1. Nb<sub>3</sub>Ti<sub>3</sub>Zr (P2<sub>1</sub>/m): r2SCAN magnetization M 0.00 μB/atom